Formula	Symmetry	Case	Theory	Remark	Result
a shorted capacitor of polar (Pca21) Hf0.5Zr0.5O2 (001) between Ti-ended TiN(111) electrodes	-	8 cation planes thick, ordered alloy, rock-salt TiN strained to fit the film, single domain, polarization counted from cubic fluorite, with Si in place of all the outermost cations at its top interface, polarized toward the top interface	r²SCAN+rVV10	not checked against measurements; an interface reacted	out-of-plane electric field in the film (negative if it opposes the polarization) -2.6 MV/cm
clean Ni(111) single-crystal surface	-	ordered monolayer of the thiol C12H26S (R-SH → RS* + ½ H2, R = dodecyl), 4.81 molecules per square nanometre, with 1 in the computational cell	rev-vdW-DF2	-	number of gauche bonds in the tails 0 per cell; mean number of bonds to the surface 3 per molecule; mean bond length from the molecule's S to the surface's Ni 2.37 Å
a-InGaZnO (In:Ga:Zn = 2:3:1)	-	O atom (bonded to 2 In and 2 Ga; to 1 In and 2 Ga without the defect; 3.08 Å from the defect) at interstitial H (charge -1; as a hydroxyl; nearest metals In at 2.6 Å, In at 2.7 Å, In at 2.7 Å, In at 2.8 Å and In at 2.9 Å)	LAK on r²SCAN geometries	such values missed their lab check; a learned potential made the glass; it may ionize in a larger cell; metals trap two of the electrons, and in HSE06 such forms are almost never as stable as charge +1; includes a lasting rearrangement of the glass	quadrupole coupling C_Q of ¹⁷O 3.04 MHz
non-bridging O bonded to one Hf, replaced by Cl, near the interface of a-HfO2 on single-layer WS2	-	a-HfO2 side of interface 1, d = 2.0 Å	r²SCAN+rVV10	one site in one model; shallow levels aren't counted	stable charge across the gap of monolayer WS2 0.00 e
a-InGaZnO (In:Ga:Zn = 3:2:1)	-	O atom (bonded to 1 In, 1 Ga and 1 Zn at 1.84 to 2.09 Å), defect-free quenched configuration #4	r²SCAN with semicore states	such values missed their lab check; a learned potential made the glass; the sign means little, as η is near 1	quadrupole coupling C_Q of ¹⁷O 5.21 MHz
amorphous In-Zn oxide (In:Zn = 1:2)	-	O atom (of a hydroxyl; neighbours In at 2.09 Å (which has 5 O), In at 2.17 Å (6 O); H at 0.980 Å; 0.98 Å from the defect) at interstitial H (charge +1; as a hydroxyl; nearest metals Zn at 2.3 Å, In at 2.6 Å, In at 2.8 Å, In at 2.9 Å and Zn at 3.2 Å)	r²SCAN with half a core hole	such values missed their lab check; a learned potential made the glass	shift of the onset of the O K-edge absorption (relative to the same atom without the defect) 2.43 eV; shift of the centroid of the O K-edge absorption (relative to the same atom without the defect) 1.36 eV
GaN	-	Mg–Zn complex (Mg_Ga–Zn_Ga), charge -1, spin 1/2, about C1 symmetry, nucleus: Ga with 4 N at 1.94 to 1.96 Å, 4.86 Å from the atom with the most spin	PBEsol on HSE06 geometries	the isotropic part lacks core polarization	isotropic ⁶⁹Ga hyperfine coupling a -14.5 MHz; axial ⁶⁹Ga hyperfine coupling b (A∥ = a + 2b) 3.46 MHz
fluorinated m-ZrO2(-111) with 18.0 F/nm²	-	reaction Zr(Me2amd)* + 3 F* → Zr vacancy + ZrF3(Me2amd)(g) (Me2amd = N,N'-dimethylacetamidinate) at a top Zr atom (originally bonded to 6 F; already out on the surface, 6.4 Å from its lattice site), on a reconstructed surface, cell area 1.33 nm²	RPBE//r²SCAN+rVV10	not checked against measurements; includes a rearrangement of the surface; the surface has many rebuilt forms, and lower ones may exist; the surface is metastable, as it has a lower form	desorption energy of the etch product 0.31 eV
the reaction 1/2 [Cu(Me-amd)]2(g) + 1/2 H2(g) → Cu(s) + HMe-amd(g)	-	HMe-amd: N,N'-dimethylacetamidine, Me-amd: N,N'-dimethylacetamidinate	rev-vdW-DF2	this method missed its lab check, putting depositions too far uphill	electronic reaction energy -0.70 eV; reaction free energy with each gas at 1 bar (200 °C) -0.76 eV; reaction free energy with each gas at 1 bar (300 °C) -0.79 eV; reaction free energy with each gas at 1 bar (400 °C) -0.82 eV
amorphous In-Ga oxide (In:Ga = 1:1)	-	O atom (bonded to 2 In and 2 Ga; 2.88 Å from the defect) at an O vacancy (charge +2; the missing O was bonded to 3 Ga; nearest metals Ga at 2.0 Å, Ga at 2.2 Å, Ga at 2.3 Å, Ga at 3.2 Å and In at 3.5 Å)	r2SCAN	such values missed their lab check; a learned potential made the glass	quadrupole coupling C_Q of ¹⁷O 3.38 MHz; field-gradient asymmetry η 0.59
low-density amorphous InGaZnO4 (4.75 g/cm³)	-	O atom (neighbours Ga at 2.01 Å (which has 4 O), Zn at 2.05 Å (4 O), Zn at 2.06 Å (4 O), In at 2.23 Å (6 O); 2.28 Å from the defect) at an O vacancy (charge +2; the missing O was bonded to 2 Ga and 2 Zn; nearest metals Ga at 1.7 Å, Zn at 2.1 Å, Ga at 2.5 Å, Zn at 2.7 Å and Ga at 3.1 Å)	r2SCAN	such values missed their lab check; a learned potential made the glass; includes a lasting rearrangement of the glass; the sign means little, as η is near 1	quadrupole coupling C_Q of ¹⁷O 3.99 MHz; field-gradient asymmetry η 0.88
MgO	Fm-3m	Os on Mg's site, charge +2, spin 1, about D4h symmetry, nucleus: Os with 6 O at 1.98 to 2.05 Å, part of the defect and with the most spin	PBEsol on HSE06 geometries	transition-metal guests' couplings missed their lab check; the orbital term is left out, and may be large; the isotropic part lacks core polarization	axial ¹⁸⁹Os hyperfine coupling b (A∥ = a + 2b) 42.1 MHz
Ir	Fm-3m	C–vacancy complex (C_i–V_Ir)	PBEsol	not checked against measurements	formation energy relative to that of C's most stable site 0.70 eV
ruthenium on W sites in the tetragonal WSi2(110) / Ta-terminated WC-type TaN(0001) coincidence interface	-	areal solute density 1/0.71 nm⁻², commensurate 4:9 surface cells, θ = 0.2°, ε(TaN) = 3.1%, 2.3%	r2SCAN	not checked against measurements; an idealized interface, with no sites tried inside the TaN	segregation energy from a substitutional site in bulk WSi2 (negative if bound) (most stable site) -1.65 eV
aqueous conversion of [Ba(NH3)(H2O)8]²⁺ (capped square antiprismatic, singlet) to [Ba(NH3)(H2O)7]²⁺ (dodecahedral, singlet)	-	water gained or lost referenced to the liquid	r²SCAN-D4/SMD//B3LYP-D4 with no outer waters	not checked against measurements	standard Gibbs energy change at 25 °C -4.0 kJ/mol
β-Si3N4(0001) (NH2: 6.0/nm², NH: 6.0/nm²)	-	reaction N-Ta(NtBu)(NEt2)2* + NH3 + NH3 → N-Ta(NtBu)(NH2)(NEt2)* + HNEt2 + NH3 (co-reactant's ligand exchange; following N-H* + Ta(NtBu)(NEt2)3 → N-Ta(NtBu)(NEt2)2* + HNEt2; the grafted Ta is bonded to one NH of the surface), cell area 1.50 nm²	transition-state theory on r²SCAN+rVV10	this method missed its lab check on barriers	log10 of the rate constant of crossing the barrier in s⁻¹ (from the adsorbed state, 100 °C) -4.7; log10 of the rate constant of crossing the barrier in s⁻¹ (from the adsorbed state, 200 °C) -1.7; log10 of the rate constant of crossing the barrier in s⁻¹ (from the adsorbed state, 300 °C) 0.2; log10 of the rate constant of crossing the barrier in s⁻¹ (from the adsorbed state, 400 °C) 1.5